{"formula": "MgFe4As2", "sg": "P42/mnm", "xc": "r2SCAN meta-GGA", "density [g/cm3]": 6.35, "E_coh [eV atom⁻¹]": 3.81, "electronic density of states at the Fermi level N(EF) [per eV per atom]": 0.434}
{"formula": "V2ReO6Cl2", "sg": "P-3m1", "xc": "r²SCAN+rVV10", "density [g/cm3]": 4.32, "E_coh [eV atom⁻¹]": 5.47, "electronic density of states at the Fermi level N(EF) [per eV per atom]": 0.13}
{"formula": "LaAuTe", "sg": "P-62m", "xc": "DFT (PBE)", "density [g/cm3]": 8.36, "E_coh [eV atom⁻¹]": 4.20, "electronic density of states at the Fermi level N(EF) [per eV per atom]": 0.06}
{"formula": "Li5CaYbBi3", "sg": "I4mm", "xc": "r²SCAN+rVV10", "density [g/cm3]": 6.36, "decomposition energy (negative if stable) [meV per atom]": 18, "E_coh [eV atom⁻¹]": 2.81}
{"formula": "antifluorite Rb2Te", "sg": "Fm-3m", "experiment": "Rb2Te (phase not stated): density = 3.62 g/cm³ (pycnometric)", "xc": "DFT (PBE)", "density [g/cm3]": 3.12, "decomposition energy (negative if stable) [meV per atom]": -163, "E_coh [eV atom⁻¹]": 2.33}
{"formula": "Rb2PtS2", "sg": "Immm", "xc": "r²SCAN+rVV10", "density [g/cm3]": 5.54, "decomposition energy (negative if stable) [meV per atom]": -117, "E_coh [eV atom⁻¹]": 3.89}
{"formula": "Cs2Ag2HfTe4", "sg": "C222", "xc": "r²SCAN+rVV10", "density [g/cm3]": 5.98, "decomposition energy (negative if stable) [meV per atom]": -30, "E_coh [eV atom⁻¹]": 3.64}
{"formula": "TiFeH2", "sg": "Cmmm", "experiment": "TiFeH2 (phase not stated): density = 5.47 g/cm³", "xc": "DFT (PBE)", "density [g/cm3]": 5.79, "decomposition energy (negative if stable) [meV per atom]": 85, "E_coh [eV atom⁻¹]": 3.97, "electronic density of states at the Fermi level N(EF) [per eV per atom]": 0.56}